Computed values

| formula | space group | method | result | measured |
|---|---|---|---|---|
| orthorhombic TiSiO4 | No. 65 | DFT (PBE) | mean atomic volume 9.3 Å³/atom | - |
| rutile MoO2 | No. 136 | r²SCAN+D3(BJ) | E_form -2.07 eV atom⁻¹ | formation enthalpy -130 kcal/mol (tetragonal, TiO2 type, 298 K) |